Calculated properties

When ZrWSeTe3 (P3m1) is calculated with r²SCAN+SOC, the calculated band gap is 0.0 eV.
We ran HSEsol on orthorhombic RuCuAl (Fmmm) and found that its calculated band gap is 0.0 eV.
We ran SG4 on rhombohedral ScInS$_2$ (R3m) (-3.6% biaxial strain parallel to (0001), zero out-of-plane strain) and found that its calculated band gap is 0.0 eV.
We ran HISS on tetragonal BeZnSn$_2$As$_4$ (I$\bar{4}$2m) and found that its calculated band gap is 1.1 eV.